First-principles data

Calculations on hexagonal YGaO₃ in P6₃cm with harmonic phonons in HSE06 (as a correction to r2SCAN's) yield an average phonon frequency (HSE06) of 350 cm^-1, a HSE06 zero-point energy of 65.1 meV atom⁻¹, a phonon ω_min over cell-doubling q (HSE06, < 0 if imaginary) of 61 cm^-1, an upper limit of the phonon spectrum calculated with HSE06 of 733 cm^-1, a 1D u_rms (O, 0 K, HSE06) of 0.0528 Å and a HSE06 mean force constant of O of 200 N/m.
With harmonic phonons in HSE06 (with PBEsol+U's Born charges), we obtain for YVO₃ in Pnma an average phonon frequency (HSE06) of 361 cm^-1, a HSE06 zero-point energy of 67.2 meV atom⁻¹, a phonon ω_min over cell-doubling q (HSE06, < 0 if imaginary) of 79 cm^-1, an upper limit of the phonon spectrum calculated with HSE06 of 697 cm^-1, a 1D u_rms (O, 0 K, HSE06) of 0.0534 Å and a HSE06 mean force constant of O of 200 N/m.
With harmonic phonons in HSE06 (as a correction to r2SCAN's), we obtain for MgZn₄O₅ in P3m1 an average phonon frequency (HSE06) of 337 cm^-1, a HSE06 zero-point energy of 62.6 meV atom⁻¹, a phonon ω_min over cell-doubling q (HSE06, < 0 if imaginary) of 18 cm^-1, an upper limit of the phonon spectrum calculated with HSE06 of 657 cm^-1, a 1D u_rms (O, 0 K, HSE06) of 0.0536 Å and a HSE06 mean force constant of O of 205 N/m.